Computed values

Compound & System & Theory & Remark & Result \\
\hline
Ta–O glass (28.6 at.% Ta and 71.4 at.% O) & Ti substitutional on Ta, mean across sites & HSE06 & this method failed its lab check; a learned potential made the glass & transition level above valence band (0/-1) 1.02 eV; transition level below conduction band (0/-1) 3.86 eV; transition level above valence band (-1/-2) 4.60 eV; transition level below conduction band (-1/-2) 0.28 eV \\
aluminum boron oxynitride glass (B/(Al+B) = 0.48, N/(N+O) = 0.49) & - & r2SCAN+rVV10 & a learned potential made the glass & electronic dielectric constant 3.23; static dielectric constant 7.36 \\
amorphous SrTiO3 & interstitial H & HSE06 & this method failed its lab check; a learned potential made the glass & standard deviation over sites of the transition level above valence band (+1/-1) 0.15 eV \\
amorphous AlN & Ni on Al's site & HSE06 & this method missed its lab check in oxides; a learned potential made the glass; often inside a band & standard deviation over sites of the vertical level above valence band (charge -1 to -2) 0.55 eV \\
Ge$_{0.32}$Sb$_{0.33}$S$_{0.35}$ glass & - & r2SCAN+rVV10 & a learned potential made the glass; this method failed its lab check; its conductivities tend to be low & Allen-Feldman thermal conductivity (600 K) 0.178 W/(m K) \\
As$_{0.18}$Se$_{0.43}$S$_{0.39}$ glass & - & r2SCAN+rVV10 & a learned potential made the glass & harmonic heat capacity (500 K) 0.403 J/(g K); harmonic heat capacity (600 K) 0.407 J/(g K) \\
amorphous Ge6Se60Te34 & - & r2SCAN+rVV10 & a learned potential made the glass; this method failed its lab check; its conductivities tend to be low & Allen-Feldman thermal conductivity (100 K) 0.124 W/(m K); Allen-Feldman thermal conductivity (150 K) 0.129 W/(m K); Allen-Feldman thermal conductivity (200 K) 0.130 W/(m K); Allen-Feldman thermal conductivity (250 K) 0.131 W/(m K); Allen-Feldman thermal conductivity (400 K) 0.132 W/(m K); Allen-Feldman thermal conductivity (500 K) 0.132 W/(m K) \\
Si$_{0.06}$As$_{0.27}$Te$_{0.49}$S$_{0.18}$ glass & - & r2SCAN+rVV10 & a learned potential made the glass; its conductivities tend to be high & Cahill-Pohl minimum thermal conductivity at 300 K 0.26 W/(m K); Cahill-Pohl minimum thermal conductivity at high temperature 0.27 W/(m K); longitudinal speed of sound 2.30 km/s; transverse speed of sound 1.25 km/s \\